Simulation summary

amorphous InGaZnO4, O atom (bonded to 2 In, 1 Ga and 1 Zn; 2.78 Å from the defect) at an O vacancy holding one H (charge +1; as H on metal; the missing O was bonded to 3 In and 1 Zn; nearest metals Zn at 1.8 Å, In at 2.2 Å, In at 2.3 Å, In at 2.5 Å and Zn at 3.0 Å); r2SCAN (remark: such values missed their lab check; a learned potential made the glass); electric quadrupole coupling constant C_Q of the O-17 nucleus 1.88 MHz; electric field gradient asymmetry parameter 0.41
gas-phase DEA reaction e⁻ + MoH → Mo + H⁻; ωB97M-V//ωB97X-D3(BJ) (remark: not checked against measurements); thermodynamic energy threshold E_thr at 0 K 1.60 eV
amorphous In-Ga oxide (In:Ga = 1:2), Ga atom (bonded to 5 O; 3.87 Å from the defect) at an O vacancy (charge 0; the missing O was bonded to 2 In and 1 Ga; nearest metals Ga at 1.6 Å, In at 1.9 Å, In at 2.4 Å, Ga at 3.0 Å and Ga at 3.4 Å); LAK on r2SCAN geometries (remark: such values missed their lab check; a learned potential made the glass); ⁷¹Ga NMR quadrupolar coupling parameter C_Q -15.8 MHz
a free-standing (001) film of 6 cation layers cut from tetragonal (P42/nmc) Hf0.5Zr0.5O2, indexed on a 3.6 × 3.6 × 5.2 Å cell, Hf and Zr in alternate planes, 1×2 cell, bare; LDA on r2SCAN+rVV10 geometries (remark: not checked against measurements); bulk energy of the parent phase with respect to monoclinic P21/c bulk 84.5 meV per cation